Calculated properties

TlSeH in P2_1/m, monoclinic / DFT-r2SCAN / hole effective mass in the heaviest direction: 0.71 m0 / separation ΔE between the top valence band and the next lower band at the hole band edge: 0.83 eV / minimum interband spacing to the next-higher band over near-edge electron states: 0.02 eV / smallest energy separation to the next band among states near the valence band maximum: 0.73 eV / absolute CBM offset between spin channels: 0.00 eV / abs(Ev↑ − Ev↓): 0.00 eV
cristobalite-type BAsO4 / DFT-r2SCAN / hole effective mass in the heaviest direction: 3.46 m0 / separation ΔE between the top valence band and the next lower band at the hole band edge: 0.30 eV / minimum interband spacing to the next-higher band over near-edge electron states: 2.98 eV / smallest energy separation to the next band among states near the valence band maximum: 0.00 eV
MgSc2O4 in Pnma, orthorhombic / DFT-r2SCAN / hole effective mass in the heaviest direction: 4.86 m0 / separation ΔE between the top valence band and the next lower band at the hole band edge: 0.18 eV / minimum interband spacing to the next-higher band over near-edge electron states: 0.00 eV / smallest energy separation to the next band among states near the valence band maximum: 0.02 eV / absolute CBM offset between spin channels: 0.00 eV / abs(Ev↑ − Ev↓): 0.00 eV
antifluorite K2O in Fm-3m, cubic / DFT-r2SCAN / hole effective mass in the heaviest direction: 5.517 m0 / separation ΔE between the top valence band and the next lower band at the hole band edge: 0.00 eV
KLaCd2O4 in P-3m1, trigonal / DFT-r2SCAN / hole effective mass in the heaviest direction: 16.82 m0 / separation ΔE between the top valence band and the next lower band at the hole band edge: 0.00 eV / minimum interband spacing to the next-higher band over near-edge electron states: 0.85 eV / smallest energy separation to the next band among states near the valence band maximum: 0.00 eV
Li4CuCl5 in P63mc / r2SCAN+rVV10 (remark: or more) / hole effective mass in the heaviest direction: 50 m0
KSnSb in P6_3mc, hexagonal / r2SCAN+rVV10 / hole effective mass in the heaviest direction: 1.21 m0 / separation ΔE between the top valence band and the next lower band at the hole band edge: 0.73 eV / minimum interband spacing to the next-higher band over near-edge electron states: 0.49 eV / smallest energy separation to the next band among states near the valence band maximum: 0.59 eV / absolute CBM offset between spin channels: 0.00 eV / abs(Ev↑ − Ev↓): 0.00 eV
Ca2SnO4 in Pbam / DFT-r2SCAN / hole effective mass in the heaviest direction: 4.16 m0 / separation ΔE between the top valence band and the next lower band at the hole band edge: 0.05 eV / minimum interband spacing to the next-higher band over near-edge electron states: 1.30 eV / smallest energy separation to the next band among states near the valence band maximum: 0.00 eV